Simulation summary

formula	symmetry	system	method	remark	result
transition state of the gas-phase ligand exchange Ti(CH3)2Cp2 + BH3 → TiH(CH3)Cp2 + BH2CH3	-	singlet path	ωB97X-D3(BJ)	-	r_Ti–C (breaking bond) 2.17 Å; Mayer bond order of the breaking Ti–C bond 0.96; r_B–H (breaking bond) 1.20 Å; Mayer bond order of the breaking B–H bond 0.96; incipient Ti–H bond distance 3.17 Å; Mayer bond order of the developing titanium–hydrogen bond 0.00
AlN	P6₃mc	ordered Te-for-N substitution (1 per 8 N sites), wurtzite structure, neutral Al8N7Te cell of symmetry P3m1, in tension along [0001], other stresses relaxed	DFT-r2SCAN	the structure may change to another form before the highest stress	energy relative to the unstrained structure at 19.6% tensile strain 210.3 meV atom⁻¹; energy relative to the unstrained structure at 20% tensile strain 217.9 meV atom⁻¹; energy relative to the unstrained structure at 20.6% tensile strain 228.9 meV atom⁻¹; energy relative to the unstrained structure at 21.2% tensile strain 239.9 meV atom⁻¹; energy relative to the unstrained structure at 22.5% tensile strain 260.6 meV atom⁻¹
NiSi	Pnma	O bound to the Ni vacancy, O next to 3 Si, including the vacancy's formation, O taken from H2O with release of H2, removed Ni referred to the pure element	DFT-r2SCAN	not checked against measurements	E_sol (no ZPE) 2.41 eV; dissolution energy including zero-point vibrational energy 2.19 eV
In on Si's site with added H near the interface of pseudomorphic Si0.75Ge0.25 on Si(001)	-	3.4 Å into the Si0.75Ge0.25 from interface 1	DFT-HSE06	one site in one model	integrated spin density in charge state 0 0.00 μB
fluorinated anatase TiO2(101), with 5.2 terminal F and 5.2 bridging F per nm², after adsorbing 5.2 HF per nm²	-	1.16 nm² cell	r2SCAN+rVV10	a rebuilt layer, which a real surface needn't reach	avg. Bader partial charge, added F on 1 Ti -0.56 e; mean F-Ti bond length for added fluorine bonded to 1 Ti 1.736 Å
α-cristobalite SiO2(101) with 4.9 F per nm²	-	recoil ejection of SiF from the surface, kick 50° from the outward normal at a random open azimuth to the group SiF as a whole, which has 3 Si-O bonds to the surface and whose Si lies 1.45 Å below the highest atom, 1.63 nm² cell at 0 K	HSE06 on r2SCAN geometries	not checked against measurements	energy cost of removing a neutral SiF group with both fragment and surface held rigid 16.02 eV
dissociation of adsorbed Ni(CO) into adsorbed Ni and adsorbed CO on Si-terminated NiSi₂(111) precovered with 10.4 Si atoms/nm²	-	1.15 nm² cell	harmonic transition-state theory on RPBE//rev-vdW-DF2	the surface itself rearranges	log10 kf(200 °C) in s⁻¹ -2.8; log10 kf(300 °C) in s⁻¹ -0.1; log10 kf(400 °C) in s⁻¹ 1.7; log10 kb (s⁻¹ per site, unit coverages) at 300 °C 8.2
CH₃CH₂O on (CH₃)₃CN-precovered Mo(110) (2.9 (CH₃)₃CN/nm²)	-	1.75 nm² cell	rev-vdW-DF2	this method missed its lab check on clean surfaces	formation energy relative to CH₄(g), H₂O(g) and H₂(g) 0.29 eV